## clean (111) surface of platinum, intact adsorbed NH3, coverage 0.94 per nm²
r²SCAN on r²SCAN+rVV10 geometries results
work function with the adsorbate: 4.71 eV